Simulation summary

DFT (PBEsol) run on Co2OTe in P3m1 finished: formation enthalpy = -0.29 eV/atom
DFT (PBE) run on Li2SrTaNbO7 in Cmcm (remark: doubtful: it includes the strain energy of another functional's geometry) finished: formation enthalpy = -2.74 eV/atom
SCAN run on HfMoN2 in P3m1 (remark: doubtful: it includes the strain energy of another functional's geometry) finished: formation enthalpy = -0.98 eV/atom
PET-OMat-S (machine-learned potential) run on Ti2CrC2N in I4mm finished: formation enthalpy = -0.81 eV/atom
DFT (PBEsol) run on TiZr3O8 in P-4m2 finished: formation enthalpy = -3.38 eV/atom
MACE-MPA-0 (machine-learned potential) run on ZrSi4CGe4 in Imm2 finished: formation enthalpy = 0.10 eV/atom
DFT-LDA run on CoPt6Si in P4/mmm finished: formation enthalpy = -0.17 eV/atom
DFT (PBE) run on TiZr2N3 in P-3m1 finished: formation enthalpy = -1.72 eV/atom
TPSS run on ReTe2 in Pa-3 (remark: doubtful: it includes the strain energy of another functional's geometry) finished: formation enthalpy = 0.29 eV/atom
MACE-MPA-0 (machine-learned potential) run on Pt2HgSe3 in P-3m1 finished: formation enthalpy = -0.35 eV/atom
DFT (PBE) run on SnCdZn2O4 in Amm2 finished: formation enthalpy = -1.15 eV/atom
DFT (PBE) run on ErNi2Sb2 in P4/nmm finished: formation enthalpy = -0.52 eV/atom